Calculated properties

Calculations on MoF6 adsorbed on a full inhibitor layer of butylphosphonic acid (bound by BuPO3H2 + OH* → PC4H10O3* + H2O; 3.4 per nm²), less one molecule per cell, on amorphous SiO2 surface bearing 4.1 OH groups per nm² (supercell area of 1.45 nm²) with optB88-vdW//r2SCAN+rVV10 (remark: not checked against measurements; includes a rearrangement of the surface; one patch of a glass that a learned potential made; the slab has a lower form) yield a ΔE_ads for the molecularly adsorbed state (negative = stable) of -1.10 eV.